{"compound": "MnCoPt6", "space_group": "P4mm", "system": "+1.5% uniaxial strain along [100]", "method": "PET-OMat-S (machine-learned potential)", "strain energy [meV per atom]": 1.417, "uniaxial stress (tension positive) [GPa]": 2.081}
{"compound": "Hf₂MoTiO₈", "space_group": "Pm, #6", "method": "DFT-PBEsol", "remark": "not the ground state", "mean atomic volume [Å3/atom]": 10.8}
{"compound": "Ca₂CdSnCl₈", "space_group": "P4mm, #99", "method": "r2SCAN+rVV10", "theoretical smallest direct gap [eV]": 2.841}
{"compound": "InGaPAs", "space_group": "Pm, #6", "system": "+1.2% equibiaxial strain in (100)", "method": "PET-MAD-S 1.6+D3(BJ) (machine-learned potential)", "mean atomic volume [Å3/atom]": 24.0}